First-principles data

With r²SCAN, we obtain for Sr2Pd4In5 in Fmmm a Re(ε) at 633 nm of -7.5 and a dielectric loss factor ε″ at 633 nm wavelength of 11. With r2SCAN+rVV10, we obtain for Cs2KAs in P63/mmc a first-neighbor distance r(K–As) of 3.39 angstrom and a smallest cesium–cesium separation d_min of 3.79 angstrom. With HSE06, we obtain for NaLi2AsS4 in I-42m a calculated direct band gap of 3.03 eV and a calculated band gap including spin-orbit coupling of 3.03 eV. With r²SCAN, we obtain for Au3InBi in P21/m an E_form of -0.1 eV atom⁻¹. Calculations on LaGd2Mg3Pd2Au in Amm2 with r²SCAN yield a DOS at EF with SOC of 0.68 per eV per atom. With r2SCAN+rVV10, we obtain for FrAg3O2 in P-3m1 an electron effective mass m* of 1.10 m_e. With r²SCAN, we obtain for PbTe5O11 in C2/c an E_above_hull of 1 meV/atom, a cohesive energy of 3.78 eV atom⁻¹, a ρ of 6.17 g/cm3 and a ΔEf with SOC of -1.073 eV atom⁻¹. When PbTe5O11 (monoclinic) is measured, the density is 6.34 g/cm³ (calculated from X-ray cell). Calculations on Pd2Au2Sn in Imma with r²SCAN yield an EFG Vzz (Pd) of -1.44 ×10²¹ V/m², a η of the EFG at Pd of 0.71, a magnitude of CQ(Pd) of 23.0 MHz, a maximum palladium nuclear quadrupole resonance (NQR) frequency of 6.39 MHz, an EFG Vzz (Sn) of -9.12 ×10²¹ V/m² and a η of the EFG at Sn of 0.57.